compound	case	method	remark	result
bare Ir(111)	band of the bend of CH bonded to two C and Ru (the 5th highest in wavenumber of 6 such; 2 modes per cell) at the reacting site after the step RuCp2 → Ru(C5H5)* + C5H5*, 1.0 nm² cell	rev-vdW-DF2	not checked against measurements; the product may have lower forms	infrared intensity per cell for polarization perpendicular to the surface 0.1 km/mol
(101) surface of α-cristobalite SiO2 with 4.9 Q³ silanols/nm²	band of the bend of OH bonded to Si (mixed with the motion of the slab's own bonds; the lower in wavenumber of 2 such; one mode per cell) at the reacting site after the step Ru(chd)(CO)3 → Ru(chd)(CO)2* + CO (chd = 1,3-cyclohexadiene), in-plane cell area of 1.6 nm²	DFT (PBEsol)	not checked against measurements; the product may have lower forms	infrared intensity per cell for polarization perpendicular to the surface 66 km/mol
bare buckled-dimer Si(100)-p(2×2) surface	band of the rock of CH3 bonded to Si (mixed with the antisymmetric Si-C stretch of CH3 bonded to Si; the 2nd highest in wavenumber of 3 such; 2 modes per cell) at the reacting site after the step SiMe3(NMe2) → SiMe3* + NMe2*, in-plane cell area of 1.2 nm²	rev-vdW-DF2	not checked against measurements; the product may have lower forms	infrared intensity per cell for polarization perpendicular to the surface 1.6 km/mol
bare Ru(0001)	band of the torsion of CH3 bonded to three Ru (mixed with the rock of CH3 bonded to three Ru; one mode per cell) at the reacting site after the step SiMe3* → SiMe2* + Me* (earlier: SiMe3(NMe2) dissociates at its bond to NMe2), 1.0 nm² cell	DFT (PBEsol)	not checked against measurements; the product may have lower forms	infrared intensity per cell for polarization perpendicular to the surface 0.0 km/mol
hydroxylated m-HfO2(-111) with 2.3 terminal and 2.3 bridging OH groups per nm²	band of the C-C stretch of CH2 bonded to C and Si (mixed with the rock of CH3 bonded to C; wag of CH2 bonded to C and Si; the higher in wavenumber of 2 such; one mode per cell) at the reacting site after the step O-H* + Si(nPr)Cl3 → O-Si(nPr)Cl2* + HCl, in-plane cell area of 1.3 nm²	DFT (PBEsol)	not checked against measurements; the product may have lower forms; rough, from few k-points	integrated IR absorption intensity per cell, summed over both in-plane polarisations 19 km/mol
half a monolayer of O in threefold-hollow sites on Mo(110), 2×1	band of the symmetric Mo-N stretch of NH bonded to two Mo and N (mixed with the skeletal bend at NH bonded to two Mo and N; one mode per cell) at the reacting site after the step N2H4 → NHNH2* + H* (N2H4 dissociates at a bond to H), in-plane cell area of 1.1 nm²	r²SCAN+rVV10	not checked against measurements; the product may have lower forms	infrared intensity per cell for polarization perpendicular to the surface 1.2 km/mol
Cu(111) with no preadsorbed species	band of the rock of CH3 bonded to Si (the highest in wavenumber of 3 such; 3 modes per cell) at the reacting site after the step SiMe3(NMe2) → SiMe3* + NMe2*, in-plane cell area of 0.9 nm²	DFT (PBEsol)	not checked against measurements; the product may have lower forms	infrared intensity per cell for polarization perpendicular to the surface 39 km/mol
amorphous InGaZnO4 with 6.9 OH/nm²	band of the Hf-Cl stretch of Cl bonded to Hf (one mode per cell) at the reacting site after the step O-H* + O-HfCl3* → (O)2HfCl2* + HCl (earlier: HfCl4 binds at O-H and loses Cl as HCl), in-plane cell area of 1.2 nm²	DFT (PBEsol)	not checked against measurements; one small patch, and a learned potential made the glass; the product may have lower forms; less sure, as it couples to atoms that were held	infrared intensity per cell for polarization perpendicular to the surface 1.4 km/mol